## amorphous indium gallium oxide with an atomic In:Ga ratio of 2:1, O atom (bonded to 1 In and 2 Ga; 2.96 Å from the defect) at interstitial H (charge -1; as a hydroxyl; nearest metals Ga at 2.4 Å, In at 2.7 Å, In at 2.8 Å, Ga at 2.8 Å and In at 3.0 Å)
HSE06 on r²SCAN geometries results
remark: such values missed their lab check; a learned potential made the glass; it may ionize in a larger cell; metals trap two of the electrons, and in HSE06 such forms are almost never as stable as charge +1
¹⁷O QCC (C_Q): 5.46 MHz